crystal  case  method  average Bader charge of Nd [e]  average Bader charge of Hf [e]  average Bader charge of O [e]
vacancy-compensated Nd-doped Pca2₁ HfO₂, Nd on 6.25% of cation sites and vacancies on 1.56% of O sites  epitaxially strained to the (111) plane of the polar phase at 0% biaxial strain, in its own lowest-energy orientation, single Hf₃₀Nd₂O₆₃ SQS  r²SCAN+rVV10  2.20  2.73  -1.37